crystal, symmetry, case, functional, remark, result
aqueous-phase [Ni(H3SiO4)(OH)(H2O)4], -, "octahedral, triplet, ligand bound by 1 O, protonated at O ×3; ligand, in any protonation state: silicate", B3LYP-D4/C-PCM with no outer waters, -, O–H bond length of the H with the most positive partial charge 0.971 Å; ZPVE 415.8 kJ/mol; coordination number of nickel 6
OH-terminated α-cristobalite SiO2(101) with 4.9 single Si-OH groups per nm², -, "band of the antisymmetric Si-H stretch of SiH2 bonded to I and O (one mode per cell) at the reacting site after the step O-H* + SiH2I2 → O-SiH2I* + HI, cell area 1.6 nm²", DFT-PBEsol, the product may have lower forms, average length of the stretching bonds 1.488 Å
gaseous Hf(NMe2)2(NEtMe), -, name: bis(dimethylamido)(ethylmethylamido)hafnium, binary-encounter-Bethe (BEB) theory on Hartree-Fock orbitals with an ωB97M-V threshold, not checked against measurements; Hartree-Fock's electronic state may differ from DFT's, ionization rate constant Kiz for Maxwellian electrons at Te = 2 eV 2.7e-15 m³/s; ionization rate constant Kiz for Maxwellian electrons at Te = 3 eV 1.2e-14 m³/s; ionization rate constant Kiz for Maxwellian electrons at Te = 5 eV 5.2e-14 m³/s; ionization rate constant Kiz for Maxwellian electrons at Te = 10 eV 2.3e-13 m³/s
amorphous indium gallium zinc oxide with an atomic ratio of In:Ga:Zn = 2:1:3, -, "O atom (bonded to 3 In; to 4 In without the defect; 3.02 Å from the defect) at an O vacancy holding one H (charge -1; as H on metal; the missing O was bonded to 2 In and 2 Zn; nearest metals Zn at 1.9 Å, In at 1.9 Å, Zn at 2.3 Å, In at 2.6 Å and Zn at 3.7 Å)", DFT-r2SCAN, "such values missed their lab check; a learned potential made the glass; it may ionize in a larger cell; metals trap two of the electrons, and in HSE06 such forms are almost never as stable as charge +1", ¹⁷O C_Q 3.37 MHz; quadrupolar asymmetry parameter ηQ 0.29
amorphous InGaZnO4 of low density (5.24 g/cm³), -, "O atom (bonded to 1 In and 2 Ga; 3.81 Å from the defect) at interstitial H (charge -1; as a hydroxyl; nearest metals Zn at 2.7 Å, In at 2.7 Å, Ga at 3.0 Å, Ga at 3.1 Å and In at 3.2 Å)", DFT-r2SCAN, "such values missed their lab check; a learned potential made the glass; metals trap two of the electrons, and in HSE06 such forms are almost never as stable as charge +1; includes a lasting rearrangement of the glass", ¹⁷O C_Q 5.71 MHz; quadrupolar asymmetry parameter ηQ 0.20
the reaction CH3N* → CH3* + N* on Co/Si-terminated CoSi2(110), -, -, optB88-vdW//rev-vdW-DF2, the same calculation in rev-vdW-DF2 missed its lab check, activation barrier relative to the adsorbed reactant 2.25 eV
amorphous Ta2O5 surface with an OH density of 4.7 nm⁻², -, "MoO2Cl2 adsorbed on a full inhibitor layer of acetic acid (bound by AcOH + OH* → C2H3O2* + H2O; 3.9 per nm²), 1.27 nm² supercell", transition-state theory on optB88-vdW//r²SCAN+rVV10, not checked against measurements; one patch of a glass that a learned potential made; the slab has a lower form; with estimated vibrations, Arrhenius activation energy of molecular desorption at 400 °C 1.27 eV; log10 k_des (k_des in s⁻¹) for desorption of the intact molecule at 250 °C 6.6; log10 k_des (k_des in s⁻¹) for desorption of the intact molecule at 400 °C 9.3; log10 k_des (k_des in s⁻¹) for desorption of the intact molecule at 550 °C 11.0
"amorphous Si3N4 film surface with NH2 and NH site densities of 4.3 and 4.3 nm⁻², respectively", -, "(cyclopentadienyl)tris(dimethylamido)hafnium adsorbed on a full inhibitor layer of benzotriazole (bound by benzotriazole + NH2* → C6H4N3* + NH3; 3.4 per nm²), 1.16 nm² supercell", transition-state theory on HSE06-D3(BJ)//r²SCAN+rVV10, not checked against measurements; one patch of a glass that a learned potential made; the slab has a lower form; with estimated vibrations, Arrhenius activation energy of molecular desorption at 250 °C 0.70 eV; log10 k_des (k_des in s⁻¹) for desorption of the intact molecule at 150 °C 10.7; log10 k_des (k_des in s⁻¹) for desorption of the intact molecule at 250 °C 12.3
β-Ga2O3, -, "point defect Au_Ga, minimum-energy configuration at every charge state", DFT-HSE06, not checked against measurements, "formation energy relative to the unstrained crystal at -1.5% hydrostatic volume strain, defect charge 0 146 meV; formation energy relative to the unstrained crystal at +1.5% hydrostatic volume strain, defect charge 0 -142 meV; change in defect formation energy at -2% biaxial strain in the (001) plane for charge state 0 284 meV; change in defect formation energy at +2% biaxial strain in the (001) plane for charge state 0 -304 meV; change in defect formation energy at -1% strain under uniaxial stress along [100], charge state 0 -16 meV; change in defect formation energy at +1% strain under uniaxial stress along [100], charge state 0 16 meV"
"fluorinated wz-ZnO(10-10), 11.9 F nm⁻²", -, "reaction Zn* + 2 F* + 2 C2H6(g) → Zn vacancy + Zn(C2H5)2(g) + 2 HF(g) at a top Zn atom (originally bonded to 4 F and 1 O), 1.34 nm² surface cell", rev-vdW-DF2//r²SCAN+rVV10, "r2SCAN+rVV10 missed its lab check on which materials etch; the surface is metastable, as it has a lower form", "overall reaction energy, normalised to the number of atoms removed 4.11 eV"
gaseous MnCl2⁺, -, "quintet, cation of: manganese dichloride", ωB97X-D3(BJ), -, Mn(center)–Cl(ligand) distance 2.070 Å; Cl–Mn–Cl angle 107 degrees
V_O near the Al2O3/Al0.25Ga0.75N(0001) interface, -, "1.1 Å into the amorphous Al2O3 from interface 1, the Ga face, (0001), of Al0.25Ga0.75N against Al2O3, total charge +1, reaction: H in the O vacancy → the vacancy + H on a nearby anion", HSE06 + transition-state theory with a kT/h prefactor, one path at one site in one model; not checked against measurements, log₁₀ of the forward reaction rate (s⁻¹) including zero-point energy at 125 °C -17.5; log₁₀ of the forward reaction rate (s⁻¹) including zero-point energy at 400 °C -4.8
amorphous indium gallium zinc oxide with an atomic ratio of In:Ga:Zn = 1:2:1, -, "Ga atom (bonded to 4 O; 3.20 Å from the defect) at an O vacancy (charge +2; the missing O was bonded to 1 In and 2 Ga; nearest metals Ga at 2.1 Å, In at 2.4 Å, Ga at 2.5 Å, Ga at 3.2 Å and Ga at 3.4 Å)", LAK on r²SCAN geometries, such values missed their lab check; a learned potential made the glass, ⁷¹Ga quadrupole coupling constant (C_Q) 18.0 MHz
amorphous In-Zn oxide (In:Zn = 1:5), -, "O atom (neighbours Zn at 1.95 Å (which has 4 O), Zn at 1.98 Å (4 O), Zn at 2.03 Å (4 O), Zn at 2.06 Å (4 O); H at 2.18 Å; 2.18 Å from the defect) at interstitial H (charge 0; as H on metal; nearest metals Zn at 1.7 Å, Zn at 1.7 Å, Zn at 2.6 Å, Zn at 2.8 Å and Zn at 2.9 Å)", LAK on r²SCAN geometries, a learned potential made the glass; this form is never the stable one in HSE06, ¹⁷O isotropic hfcc -47.5 MHz; ¹⁷O hyperfine principal value (smallest in magnitude) -26.5 MHz; ¹⁷O hyperfine principal value (intermediate in magnitude) -26.9 MHz; largest-magnitude principal component of the oxygen-17 hyperfine interaction -89.1 MHz
gas-phase reaction Al(MeCp)3 → Al(MeCp)2 + MeCp, -, -, PBE0-D3(BJ), -, "minimum Al-C distance to the leaving ligand in the reactant 2.030 Å; longest Al-C contact to the leaving ligand before dissociation, in the reactant 3.352 Å; total Wiberg-Mayer bond order to the dissociating ligand 0.84; inverse compliance constant of the breaking bond 139 N/m; sum of Bader atomic charges over the leaving ligand in the reactant -0.75 e; electronic dissociation energy to unrelaxed fragments 341 kJ/mol"
process 2 ZnCl2(cr) → Zn2Cl4(g), -, "framework structure, space group P21/c, 12 formula units per primitive cell", r²SCAN-D4//rev-vdW-DF2, the same calculation in rev-vdW-DF2 missed its lab check on differences between like compounds, E_sub (no ZPE or thermal corrections) 204.4 kJ/mol; enthalpy of sublimation at 298 K 199.5 kJ/mol
hexagonal Ru, "P6_3/mmc, #194", "pair of N atoms occupying interstitial sites, supercell: 96 sites, separation: 2.59 Å, shared host neighbors: 2, Ru neighbors of each N: 6", DFT-r2SCAN, not checked against measurements, "E_bind (> 0 attractive, < 0 repulsive) -0.301 eV"
amorphous indium gallium zinc oxide with an atomic ratio of In:Ga:Zn = 2:1:2, -, "In atom (neighbours O at 2.14, 2.15, 2.17, 2.24 and 2.27 Å; nearest metal Zn at 3.13 Å; 4.27 Å from the defect) at interstitial H (charge 0; as H on metal; nearest metals Zn at 1.7 Å, Ga at 3.0 Å, Zn at 3.4 Å, In at 3.4 Å and In at 3.5 Å)", LAK on r²SCAN geometries, a learned potential made the glass; the structure isn't a minimum in HSE06; the isotropic part lacks core polarization; this form is never the stable one in HSE06, isotropic hyperfine constant A_iso of ¹¹⁵In -20.4 MHz; principal value of A(¹¹⁵In) with the smallest magnitude -17.6 MHz; principal value of A(¹¹⁵In) with the second-largest magnitude -21.4 MHz; A_max(¹¹⁵In) (hyperfine principal value of largest magnitude) -22.1 MHz
the reaction SiCl2CH3* → SiClCH3* + Cl* on Si-terminated hexagonal MoSi2(10-11), -, -, optB88-vdW//rev-vdW-DF2, not checked against measurements, ΔrE for separately adsorbed species -0.67 eV
the reaction ZrI2* → ZrI* + I* on Si-terminated ZrSi2(021) (axes c < a < b), -, -, harmonic transition-state theory on r²SCAN+rVV10//rev-vdW-DF2, the same calculation in rev-vdW-DF2 missed its lab check on barriers, "log10 of the forward rate constant in s⁻¹ at 200 °C 5.4; log10 of the forward rate constant in s⁻¹ at 300 °C 6.6; log10 of the forward rate constant in s⁻¹ at 400 °C 7.5; log10 of the reverse rate constant in s⁻¹ at 300 °C, per site at unit coverages 6.6"
cubic Rh, "Fm-3m, #225", "free-standing [100] nanowire (d = 0.98 nm), 21 atoms in one repeat length", PBEsol + non-self-consistent spin-orbit coupling on rescaled r²SCAN geometries, functionals differ widely on its moments, density of states at the Fermi level 1.49 states/(eV atom)
"AlN (wurtzite), In content 33.3% of cation sites", -, "(0001) film, εxx = εyy = +1%, single SQS cell (Al32In16N48)", DFT (LDA), the same calculation in HSE06 missed its lab check, computed band gap Eg (counting any defect levels) 2.09 eV
gas-phase reaction Hf(CH3)2Cp2 → Hf(CH3)2Cp + Cp, -, -, rev-vdW-DF2//PBE0-D3(BJ), not checked against measurements, ΔH_298K of reaction 417.5 kJ/mol
amorphous indium gallium zinc oxide with an atomic ratio of In:Ga:Zn = 4:1:1, -, "O atom (bonded to 2 In, 1 Ga and 1 Zn at 1.88 to 2.33 Å), quenched sample no. 1, free of defects", DFT-r2SCAN, such values missed their lab check; a learned potential made the glass, ¹⁷O C_Q 3.87 MHz; quadrupolar asymmetry parameter ηQ 0.14